First-principles data

DFT-HSE06 predicts that Ti₅Mo₄Al (space group P4/mmm) has a cell volume per atom of 15.8 Å3/atom.
LDA+U gives Ba₂Ag₂ZnO₂S₂ (space group I4/mmm) a cell volume per atom of 17.3 Å3/atom.
rev-vdW-DF2 predicts that 1T-VTe2 (space group P-3m1) (+1% uniaxial strain along [0001], other dimensions held) (remark: doubtful) has a MAE (positive for easy axis) of -0.209 meV/atom.
DFT-PBEsol gives LuNi₂Al₅ (space group Immm) a mass per unit volume of 5.643 g/cm^3, an avg. NN distance r_NN of 2.428 Å, a unit cell dimension a of 3.825 Å, a b-axis lattice constant of 7.116 Å, a lattice parameter c of 9.237 Å and an average of the 18 shortest interatomic distances from the Lu site of 3.276 Å.
rev-vdW-DF2 gives Hf₂W₂SSe₇ (space group P3m1) a formation energy from the elements of -0.83 eV atom⁻¹.
DFT-r2SCAN gives D022 vanadium trialuminide a cell volume per atom of 14.4 Å3/atom.
rev-vdW-DF2 gives Bi4P4Se8TeS3 (space group Pm) an average P-site bond length (first coordination sphere) of 2.721 Å.
WC predicts that Ta₂Co (space group I4/mcm) ((110) in-plane biaxial strain of +2%) (remark: doubtful: the average over energy may be far from the value at the Fermi level itself, and can even change the other way) has a density of electronic states g(E) within roughly 0.2 eV on either side of the Fermi level of 0.888 states/eV per atom.
SevenNet-l3i5 (machine-learned potential) gives NaIn3P2Te2 (space group P-4m2) (remark: without LO-TO splitting) a highest Γ-point phonon frequency of 318 1/cm.
TM gives W2Co3Al (space group P4/mmm) a density of electronic states g(E) within roughly 0.2 eV on either side of the Fermi level of 0.448 states/eV per atom.
DFT-PBEsol gives YCo₂Ga₂ (space group I4/mmm) a formation energy from the elements of -0.43 eV atom⁻¹.
PET-OMat-S (machine-learned potential) predicts that Pt₃Mn₄ (space group R3) (remark: not the ground state) has a c44 of 49.89 GPa, a ν_VRH of 0.396, an isotropic aggregate V_P of 4.880 km s⁻¹, a transverse elastic wave velocity in the polycrystal of 2.022 km s⁻¹ and a Debye temperature derived from elastic moduli of 281.4 K.
DFT-PBEsol gives Pt₅Ga₃ (space group Pbam) ([001] axis strained uniaxially by -3%) a density of electronic states g(E) within roughly 0.4 eV on either side of the Fermi level of 0.285 states/eV per atom, an energy difference ΔE with respect to the unstrained lattice of 5.329 meV/atom and a uniaxial stress σ (positive in tension) of -3.710 GPa.
DFT-r2SCAN gives titanium(IV) oxide (space group P6₂22) (remark: doubtful) a hole effective mass (harmonic mean over directions) of 1.741 m0. Experimentally, TiO2 (anatase, I41/amd) has a hole mass of 0.8 m_e.
SCAN gives MgCuSTe (space group P4/mmm) (at 4.5 GPa) a density of electronic states g(E) within roughly 0.2 eV on either side of the Fermi level of 0.370 states/eV per atom and a mean carrier speed at the Fermi energy of 5.565 10⁵ m/s.
DFT-PBEsol gives calcium pyroniobate (space group C2/m) ((001) in-plane biaxial strain of -1%) (remark: doubtful) a hole effective mass (harmonic mean over directions) of 1.753 m0.